DFT results

CsCdSnCl5 (C2/c) by r2SCAN+rVV10 → Sn 5p orbital occupancy per atom 1.3, Cl 3p orbital occupancy per atom 5.6, occupied Cl 3p band center relative to the valence band maximum -2.81 eV